First-principles data

compound	space group	case	functional	result
SnPb3S2Se2	-	sheet	DFT (PBEsol)	mean distance to the nearest neighbour 2.691 Å; height between the outermost atoms 2.828 Å; lattice constant a 8.455 Å; lattice constant b 8.550 Å; mean distance from Sn to its 3 nearest neighbours 2.701 Å; mean distance from Pb to its 3 nearest neighbours 2.871 Å
In3Sb3SeS5Te3	-	two-dimensional crystal	DFT (PBEsol)	mean distance to the nearest neighbour 2.742 Å; height between the outermost atoms 6.464 Å; lattice constant a 6.852 Å; mean distance from Se to its 3 nearest neighbours 2.890 Å; mean distance from S to its 3 nearest neighbours 2.680 Å
PbLiOI(0 1 0) surface	C2/m, No. 12	d_slab = 10.1 Å	DFT (PBE)	mean distance to the nearest neighbour 2.167 Å; distance between the film's outermost nuclei 9.628 Å; shortest distance between two atoms 1.799 Å
Al2V3TiC2(11-20) surface	P3m1, No. 156	d_slab = 7.3 Å	DFT (PBEsol)	mean distance to the nearest neighbour 2.135 Å; distance between the film's outermost nuclei 5.975 Å; shortest distance between two atoms 1.893 Å
CdZr3(1 1 1) surface	Pm-3m, No. 221	d_slab = 7.6 Å	DFT (PBEsol)	mean distance to the nearest neighbour 3.046 Å; distance between the film's outermost nuclei 5.123 Å; shortest distance between two atoms 3.026 Å
thenardite (anhydrous sodium sulfate)	-	(0 1 0) facet, d_slab = 12.2 Å	DFT (PBEsol)	mean distance to the nearest neighbour 1.727 Å; distance between the film's outermost nuclei 11.58 Å; shortest distance between two atoms 1.477 Å
LuGa3	Pm-3m	(111) surface, 9.8 Å film	DFT (PBE)	mean distance to the nearest neighbour 2.915 Å; distance between the film's outermost nuclei 7.625 Å; shortest distance between two atoms 2.877 Å
TiNbGe4	Amm2	(010) surface, 7.4 Å film	DFT (PBE)	mean distance to the nearest neighbour 2.600 Å; distance between the film's outermost nuclei 6.218 Å; shortest distance between two atoms 2.531 Å
NbTiGeSi3(1 0 0) surface	C2, No. 5	d_slab = 8.4 Å	DFT (PBEsol)	mean distance to the nearest neighbour 2.566 Å; distance between the film's outermost nuclei 6.727 Å; shortest distance between two atoms 2.508 Å
Pt4Ru	-	(001)-cut slab, thickness ≈ 14 Å, indexed as {110} in the underlying cubic cell, Ni substituted for the outermost Pt	DFT (PBEsol)	mean distance to the nearest neighbour 2.554 Å; height between the outermost atoms 11.65 Å; distance from a replaced site to the nearest atom of the rest of the film 2.393 Å
NiSi (nickel monosilicide)	-	(001)-cut slab, approximately 11 Å thick, with Co on the outermost Ni sites	DFT (PBE)	mean distance to the nearest neighbour 2.312 Å; height between the outermost atoms 9.879 Å; distance from a replaced site to the nearest atom of the rest of the film 2.222 Å
ordered Cs0.5Rb0.5Cl0.5I0.5(11-20) surface	R3m, No. 160	d_slab = 10.2 Å	DFT (PBE)	mean distance to the nearest neighbour 3.378 Å; distance between the film's outermost nuclei 8.145 Å; shortest distance between two atoms 3.231 Å